Computed values

compound & case & method & remark & lowest segregation energy, referenced to a substitutional site in bulk W (negative values favour segregation) [eV] \\
\hline
Cl at the Σ11 (113) symmetric tilt grain boundary about [1$\bar{1}$0] in bcc W & solute coverage of one atom per 1.00 nm² & r²SCAN & this method missed its lab check & -3.28 \\